Computed values

r2SCAN with independent particles and HSE06's gap, where absorption reaches 1 per μm run on monoclinic GePN3 [P21] (remark: by direct transitions alone, 0.06 eV above the indirect gap) finished: E(α = 1 μm⁻¹) = 5.54 eV
DFT-r2SCAN run on orthorhombic Zn2TaN3 [Cmc21] finished: lattice thermal conductivity along the a axis at 300 K from the Boltzmann transport equation with r2SCAN = 21.49 W m-1 K-1, component of the lattice thermal conductivity tensor along b at 300 K (DFT-r2SCAN, BTE) = 22.03 W m-1 K-1, lattice thermal conductivity along [001] at 300 K obtained by solving the BTE with r2SCAN force constants = 25.07 W m-1 K-1, mean free path above which phonons carry half of the heat at 300 K (Boltzmann transport, r²SCAN) = 122.8 nm, isotope-pure κph at T = 300 K, averaged over directions (BTE, r2SCAN) = 23.90 W m-1 K-1, 4-phonon to total scattering rate ratio for heat-carrying modes (phonon BTE, r2SCAN, 300 K) = 6.9 %
phonons alone in r2SCAN, at 300 K run on Zr4CN3 [R-3m] finished: r2SCAN electron mean free path at 300 K = 5.9 nm
DFT-r2SCAN run on orthorhombic Sr3MgGeN4 [Pnna] finished: calculated smallest direct gap = 1.98 eV
r2SCAN's bands fitted to HSE06's (with spin-orbit coupling) run on strontianite (SrCO3) finished: band gap used in the calculation (HSE06 with spin-orbit coupling) = 6.48 eV
DFT-r2SCAN run on monoclinic Ti2Si2O7 [C2/m], (1 1 0) face, against: water finished: ionisation potential from a semi-local functional = 4.51 eV, EA (semi-local DFT) = 3.47 eV
r2SCAN+rVV10 run on monoclinic ZnTiNb2O8 [C2/c] finished: formation energy = -2.9 eV atom⁻¹
r2SCAN+rVV10 run on tetragonal NaGdBi [I4/mmm] (remark: the magnetic order is undecided) finished: net magnetic moment μ = 2.6 μB per atom
DFT-HSE06 run on orthorhombic CoCrO4 [Cmcm] finished: calculated VBM–CBM gap = 2.2 eV
Meep, on r2SCAN run on Heusler Co2MnGa finished: extinction ratio of the wire grid at 365 nm = 32.9 dB, wire-grid transmittance T at λ = 365 nm = 71 %
DFT-r2SCAN run on pyrite-type RhTe2, (2 1 0) face finished: surface formation energy = 0.6 J m⁻²
DFT-r2SCAN run on Sc5Ti3N8 [R-3m] finished: r2SCAN electron-phonon resistivity at 300 K in the lowest-resistivity direction, including any SOC correction = 15.57 μΩ-cm